| compound | symmetry | case | theory | remark | result |
|---|---|---|---|---|---|
| (210) BaCu2S2 surface | Pnma, orthorhombic | Cu-terminated, with Cu and Ba beneath, from the bulk band edges | r2SCAN | - | ionization potential 3.69 eV |
| Cr0.25Ni0.75Si | P213, cubic | configurationally random alloy | r2SCAN | - | mean sizes of spin moments in atomic spheres (Cr) 0.65 μB |
| α-Al2O3 | R-3c, rhombohedral | La_{Al}-Ti_{Al} pair | HSE06 | - | binding energy (positive if they attract) (La_Al(+2) + Ti_Al(+1) → La_Al–Ti_Al(+3)) -0.28 eV; binding energy (positive if they attract) (La_Al(+1) + Ti_Al(+1) → La_Al–Ti_Al(+2)) 0.01 eV; binding energy (positive if they attract) (La_Al(0) + Ti_Al(+1) → La_Al–Ti_Al(+1)) 0.33 eV; binding energy (positive if they attract) (La_Al(0) + Ti_Al(0) → La_Al–Ti_Al(0)) 0.14 eV; binding energy (positive if they attract) (La_Al(0) + Ti_Al(-1) → La_Al–Ti_Al(-1)) 0.24 eV; binding energy (positive if they attract) (La_Al(0) + Ti_Al(-1) + e⁻ → La_Al–Ti_Al(-2)) 0.33 eV |
| (101) Pt5AlP surface | P4/mmm, tetragonal | terminated by a half-occupied layer of Pt, with Pt and Pt beneath | r2SCAN | - | work function 4.96 eV |
| (103) TiV2C2 surface | Immm, orthorhombic | V-terminated, with TiC2 beneath | r2SCAN | - | outer atoms move out from slab middle (V) -0.23 Å |
| Sr4AlNbO8 | P21/c, monoclinic | La_{Sr}, site 4e at 0.21 0.22 0.55 | r²SCAN with HSE06 band edges | further charges may be stable | unpaired electrons (charge +1) 0.00; unpaired electrons (charge 0) 1 |
| BaNb2O4 | Pbcm | interstitial H | HSE06 | - | transition level above valence band (0/-1) 0.04 eV; transition level below conduction band (0/-1) 1.42 eV |
| sillimanite (Al2SiO5) | - | Al_{Si} | r²SCAN with HSE06 band edges | - | emission width at 300 K (electron capture at charge 0) 0.76 eV |
| (001) YCu2 surface | Imma, orthorhombic | Y-terminated, with 2 Cu beneath | r2SCAN | - | tensile surface stress averaged over directions 1.3 N/m |
| Cd3(BO3)2 | Pnnm | (010) surface, ending in O over B, 2 O and 3 Cd, from the bulk band edges | r2SCAN | - | ionization potential 7.98 eV |
| alpha-Sr3(PO4)2 | R-3m | Ba on Sr's site, site 3a at 0 0 0, in the growth that favours it most | r²SCAN with HSE06 band edges | further charges may be stable | formation energy with Fermi level in mid gap 0.39 eV |
| MnIn2Se2S2 | R3m, rhombohedral | - | r²SCAN+rVV10 | - | formation energy -0.74 eV/atom |